First-principles data

[DFT-r2SCAN] PdNi2Zn3, (110) film, about 8 Å thick, with Cu for the outermost Ni (remark: doubtful): density of states within about 0.2 eV of the Fermi level = 0.390 states/eV per atom
[r2SCAN+rVV10] YMn2Ga4 (space group I4/mmm), (101) surface, 12.1 Å film: density of states within about 0.2 eV of the Fermi level = 0.507 states/eV per atom, spin polarisation near the Fermi level = -30.00 %, largest spin moment on one atom = 4.199 μB
[r2SCAN+SOC] ordered In₀.₆Al₀.₄P (space group C2/m, monoclinic): density of states within about 0.2 eV of the Fermi level = 0.414 states/eV per atom
[DFT-r2SCAN] Co₄PdSc₅ (space group P4/mmm, tetragonal), (101) surface plane, 9.1 Å film: density of states within about 0.2 eV of the Fermi level = 0.766 states/eV per atom
[DFT-r2SCAN] S₂Sb₅Se₅ (space group C2/m, monoclinic), (100) surface plane, 6.6 Å film (remark: doubtful): density of states within about 0.2 eV of the Fermi level = 0.250 states/eV per atom
[WC] Ba2PtAs2 (space group C2/m), (010) surface, 6.4 Å film: density of states within about 0.2 eV of the Fermi level = 0.392 states/eV per atom
[vdW-DF2] Ag₄BaSb₂ (space group P4₂/mnm, tetragonal), (001) surface plane, 11.2 Å film: density of states within about 0.2 eV of the Fermi level = 0.243 states/eV per atom
[rMS-RPBEl] TaAu (space group P4/mmm), (110) surface, 12.2 Å film: density of states within about 0.2 eV of the Fermi level = 0.810 states/eV per atom
[DFT-HSE06] CoGe₂NiSc (space group I-4m2, tetragonal), (100) surface plane, 3.8 Å film: density of states within about 0.2 eV of the Fermi level = 0.217 states/eV per atom, spin polarisation near the Fermi level = 66.82 %
[DFT-HSE06] VSn2 (space group P6422): density of states within about 0.2 eV of the Fermi level = 0.251 states/eV per atom, spin polarisation near the Fermi level = -39.99 %, largest spin moment on one atom = 1.415 μB
[DFT-r2SCAN] AgCuScY (space group P4mm, tetragonal): density of states within about 0.2 eV of the Fermi level = 0.638 states/eV per atom, mean Fermi velocity = 4.239 10⁵ m/s
[WC] AgCo₃ (space group P-6m2, hexagonal), (11-20) surface plane, 3.9 Å film: density of states within about 0.2 eV of the Fermi level = 0.954 states/eV per atom, spin polarisation near the Fermi level = -67.05 %, largest spin moment on one atom = 1.891 μB